{"compound": "Co3Fe on amorphous HfO2", "method": "r²SCAN with HSE06 band edges", "remark": "a learned potential made the glass; doubtful", "p-type SBH [eV]": 3.536}